Calculated properties

Within r2SCAN + Landauer transport, W at the Σ3 (111)[1-10] symmetric tilt grain boundary (coherent twin) in fcc Cu (substituting for Cu, 3.01 solute atoms per nm²) (remark: this method missed its lab check on pure metals' clean boundaries; the solute hardly binds there; the solute's site lies off the boundary plane; may not be converged) is found to have a RA_doped − RA_clean of 0.951 fΩ m², an ASR (area-specific resistance) of 0.976 fΩ m², a 1 − T̄ (T̄ = mean electron transmission probability) of 52.1 % and a G/A (Landauer) of 0.5341 ×10¹⁵ S/m². the Cl impurity in a Σ7 [-111](321) symmetric tilt boundary of BCC Mo (interstitial, 2.69 solute atoms per nm²) was studied in LAK + Landauer transport (remark: the same calculation in r2SCAN missed its lab check on pure metals' clean boundaries; may not be converged), where its RA_doped − RA_clean equals 0.383 fΩ m², its ASR (area-specific resistance) equals 1.19 fΩ m², its 1 − T̄ (T̄ = mean electron transmission probability) equals 57.6 % and its G/A (Landauer) equals 0.4856 ×10¹⁵ S/m². Within LAK + Landauer transport, O at the (3 -4 0)/(2 -11 10) Σ75 asymmetric GB (52.2°) of fcc Rh (lowest arrangement found, 3.69 solute atoms per nm²) (remark: the same calculation in r2SCAN missed its lab check on pure metals' clean boundaries; the solute changed the boundary's structure; a lower structure may exist) is found to have a RA_doped − RA_clean of 0.092 fΩ m², an ASR (area-specific resistance) of 0.494 fΩ m², a R̄ (incident from (3 -4 0) grain) of 53.8 %, a R̄ (incident from (2 -11 10) grain) of 53.5 % and a G/A (Landauer) of 1.086 ×10¹⁵ S/m². N interstitial at the asymmetric 70° (10 -6 -4 1)/(8 -6 -2 -9) grain boundary in hcp Ru (site ranked 3 of 130 from the most stable by a learned potential, 0.99 solute atoms per nm²) was studied in PBEsol + Landauer transport (remark: the same calculation in r2SCAN missed its lab check on pure metals' clean boundaries), where its RA_doped − RA_clean equals 0.030 fΩ m², its ASR (area-specific resistance) equals 0.793 fΩ m², its R̄ (incident from (10 -6 -4 1) grain) equals 52.6 %, its R̄ (incident from (8 -6 -2 -9) grain) equals 58.3 % and its G/A (Landauer) equals 0.6996 ×10¹⁵ S/m². Within LAK + Landauer transport, S substituting for Al at the Σ5 (210)[001] symmetric tilt grain boundary in L12 Al3Sc (2.68 solute atoms per nm²) (remark: the same calculation in r2SCAN missed its lab check on pure metals' clean boundaries; the solute changed the boundary's structure; may not be converged) is found to have a RA_doped − RA_clean of 0.55 fΩ m², an ASR (area-specific resistance) of 2.11 fΩ m², a 1 − T̄ (T̄ = mean electron transmission probability) of 54.8 % and a G/A (Landauer) of 0.2596 ×10¹⁵ S/m². Within LAK + Landauer transport, Al substituting for Co at the Σ5 (310)[001] symmetric tilt grain boundary in fluorite CoSi2 (1.12 solute atoms per nm²) (remark: the same calculation in r2SCAN missed its lab check on pure metals' clean boundaries; a lower structure may exist; may not be converged) is found to have a RA_doped − RA_clean of 0.16 fΩ m², an ASR (area-specific resistance) of 2.63 fΩ m², a 1 − T̄ (T̄ = mean electron transmission probability) of 67.4 % and a G/A (Landauer) of 0.2565 ×10¹⁵ S/m². tungsten impurity at the Σ5 (210)[001] symmetric tilt boundary in fcc iridium (substituting for Ir, 3.03 solute atoms per nm²) was studied in r2SCAN + Landauer transport (remark: this method missed its lab check on pure metals' clean boundaries; may not be converged), where its RA_doped − RA_clean equals 0.205 fΩ m², its ASR (area-specific resistance) equals 0.660 fΩ m², its 1 − T̄ (T̄ = mean electron transmission probability) equals 57.5 % and its G/A (Landauer) equals 0.8703 ×10¹⁵ S/m². Si on the Ni site at the (110) twin boundary in MnP-type NiSi (2.94 solute atoms per nm²) was studied in PBEsol + Landauer transport (remark: the same calculation in r2SCAN missed its lab check on pure metals' clean boundaries; may not be converged), where its RA_doped − RA_clean equals 0.12 fΩ m², its ASR (area-specific resistance) equals 1.27 fΩ m², its 1 − T̄ (T̄ = mean electron transmission probability) equals 43.9 % and its G/A (Landauer) equals 0.3454 ×10¹⁵ S/m². Within LAK + Landauer transport, interstitial O at the Σ3 (111)[1-10] STGB in CsCl-structured NiAl (7.04 solute atoms per nm²) (remark: the same calculation in r2SCAN missed its lab check on pure metals' clean boundaries; may not be converged) is found to have a RA_doped − RA_clean of 0.248 fΩ m², an ASR (area-specific resistance) of 0.966 fΩ m², a 1 − T̄ (T̄ = mean electron transmission probability) of 51.0 % and a G/A (Landauer) of 0.5284 ×10¹⁵ S/m². Within r2SCAN + Landauer transport, interstitial O at the (112)[1-10] symmetric tilt grain boundary in C11b MoSi2 (4.89 solute atoms per nm²) (remark: this method missed its lab check on pure metals' clean boundaries; may not be converged; sensitive to the cell, as the crystal has few channels) is found to have a RA_doped − RA_clean of -6 fΩ m², an ASR (area-specific resistance) of 8.83 fΩ m², a 1 − T̄ (T̄ = mean electron transmission probability) of 53.5 % and a G/A (Landauer) of 0.06056 ×10¹⁵ S/m². a 52.2°-misoriented bicrystal of CsCl-type RhAl with Rh replaced by Al at the asymmetric Σ75 (3 -4 0)/(2 -11 10) interface (lowest arrangement found, 3.01 antisite atoms per nm²) was studied in LAK + Landauer transport (remark: the same calculation in r2SCAN missed its lab check on pure metals' clean boundaries; includes any change in the boundary's own structure), where its RA_doped − RA_clean equals -0.66 fΩ m². Within LAK + Landauer transport, interstitial C at the Σ3 (112)[1-10] symmetric tilt grain boundary in CsCl-type RuAl (2.29 solute atoms per nm²) (remark: the same calculation in r2SCAN missed its lab check on pure metals' clean boundaries) is found to have a RA_doped − RA_clean of 0.179 fΩ m², an ASR (area-specific resistance) of 0.877 fΩ m², a 1 − T̄ (T̄ = mean electron transmission probability) of 54.5 % and a G/A (Landauer) of 0.6215 ×10¹⁵ S/m².